First-principles data

Within r²SCAN+D3(BJ), the (100) surface of Ag2HgGeSe4 (I-42m) (8.8 Å film) is found to have a surface energy of 0.59 J/m2. Within HSE06 hybrid DFT, the (100) facet of V7W2Mo2 (C2/m) (16.2-Å-thick slab) (remark: doubtful: it includes the strain energy of another functional's geometry) is found to have a surface energy of 3.18 J/m2. The (100) facet of Sc6CN2 (C2/m) (20.6-Å-thick slab) was studied in PET-OMAD-S (machine-learned potential), where its surface energy equals 1.09 J/m2. The (110) surface of Zr2O (Pnnm) (11.4 Å film) was studied in r2SCAN meta-GGA, where its surface energy equals 2.08 J/m2.